Simulation summary

compound & space group & method & remark & theoretical VBM–CBM gap [eV] \\
\hline
NiSmSb2 & P4/nmm & r2SCAN meta-GGA & 4f levels left out & 0.00 \\
NaBa8Zn7As8F8 & I-4m2 & r2SCANh & - & 0.00 \\
Sn2MgO3 & R-3 & DD-RSH-CAM with spin-orbit coupling & - & 2.40 \\
WV3In12O28 & Imm2 & HSE06 hybrid DFT & - & 1.23 \\